Computed values

cubic SrMg3Se4 (Pm-3m) was studied in GGA-PBEsol, where its formation energy equals -1.33 eV/atom.
BaSbCl (Cc) was studied in GGA-PBE, where its formation energy equals -1.10 eV/atom.
orthorhombic RuZnB4 (Pmm2) was studied in PET-OMat-S (machine-learned potential), where its formation energy equals 0.22 eV/atom.
monoclinic Ir2PdCuB2 (Cc) was studied in LDA (remark: doubtful: it includes the strain energy of another functional's geometry), where its formation energy equals -0.19 eV/atom.
Nb4C3N2 (C2/m) was studied in GGA-PBEsol, where its formation energy equals -0.56 eV/atom.
Within LDA, ZrTiTe4 (P2/m) (remark: doubtful: it includes the strain energy of another functional's geometry) is found to have a formation energy of -0.80 eV/atom.
tetragonal Ag2S (P43212) was studied in r²SCAN, where its formation energy equals -0.12 eV/atom. As measured, Ag2S (P21/c) has a formation enthalpy of -7.6 kcal/mol (298 K).
Within PET-OMat-S (machine-learned potential), a 2D form of trigonal YBr (P-3m1) (1L nanosheet) (remark: doubtful: it includes the strain energy of another functional's geometry) is found to have a formation energy of -1.32 eV/atom.
A 2D form of TaMoTe3Se was studied in PET-OMAD-S (machine-learned potential), where its formation energy equals -0.40 eV/atom.
Sr3TiMoO8 (R3m) was studied in GGA-PBEsol, where its formation energy equals -2.81 eV/atom.
Within PET-OMAD-S (machine-learned potential), Na7W (Pm-3) is found to have a formation energy of 0.90 eV/atom.
Within GGA-PBEsol, Ta2NbV3N6 (P31m) is found to have a formation energy of -0.96 eV/atom.
Within LDA, Zn4S3O (P-43m) is found to have a formation energy of -0.97 eV/atom.
trigonal ordered SrBrCl0.5I0.5 (P3m1) was studied in r²SCAN, where its formation energy equals -2.28 eV/atom.
A 2D form of ordered MoSe1.25S0.75 was studied in PET-OMat-S (machine-learned potential), where its formation energy equals -0.77 eV/atom.
Within PET-MAD-S 1.6 (machine-learned potential), a 2D form of ordered Ta0.5Nb0.5WS4 is found to have a formation energy of -1.08 eV/atom.
Within GGA-PBE, trigonal Ni2RuAl3 (P-3m1) is found to have a formation energy of -0.66 eV/atom.
Within PET-MAD-S 1.6 (machine-learned potential), tetragonal Pb4SnSe5 (I4/mmm) is found to have a formation energy of -0.63 eV/atom.
monoclinic RuPt (C2/m) was studied in GGA-PBE (remark: doubtful: it includes the strain energy of another functional's geometry), where its formation energy equals 0.10 eV/atom.
Within PW91, orthorhombic In2AlN3 (Cmc21) (remark: doubtful: it includes the strain energy of another functional's geometry) is found to have a formation energy of -0.55 eV/atom.
rhombohedral ordered Ga0.5Al0.5Sb0.25As0.75 (R3m) was studied in r²SCAN (remark: doubtful: it includes the strain energy of another functional's geometry), where its formation energy equals -0.45 eV/atom.
orthorhombic ordered AlP0.25Sb0.5As0.25 (Pmm2) was studied in PET-OMAD-S (machine-learned potential), where its formation energy equals -0.27 eV/atom.
Within GGA-PBE, hexagonal LaNiSnH2 (P63/mmc) is found to have a formation energy of -0.58 eV/atom.
TiRuO3 (R3c) was studied in GGA-PBE, where its formation energy equals -1.98 eV/atom.
Within LDA, cubic SnOS (P213) is found to have a formation energy of -0.94 eV/atom.
A 2D form of monoclinic ordered SnTe0.5S0.5Se (P2/m) (1L nanosheet) was studied in r²SCAN+D3(BJ) (remark: doubtful: it includes the strain energy of another functional's geometry), where its formation energy equals -0.29 eV/atom.
Within GGA-PBEsol, orthorhombic TiWSi4 (F222) is found to have a formation energy of -0.54 eV/atom.
orthorhombic K4P3 (Cmcm) was studied in PET-MAD-S 1.6 (machine-learned potential), where its formation energy equals -0.53 eV/atom.
Within r²SCAN+rVV10, a sheet of GeBi2Te4 (R-3m) (1 layer) is found to have a formation energy of -0.16 eV/atom.
Within GGA-PBEsol, orthorhombic AuCuAl4 (Cmme) is found to have a formation energy of -0.19 eV/atom.
A 2D form of rhombohedral ordered In0.5Ga0.5Se (R3m) (1L nanosheet) was studied in MACE-MPA-0+D3(BJ) (machine-learned potential), where its formation energy equals -0.47 eV/atom.
Within GGA-PBEsol, orthorhombic CaCdS2O8 (Amm2) is found to have a formation energy of -1.88 eV/atom.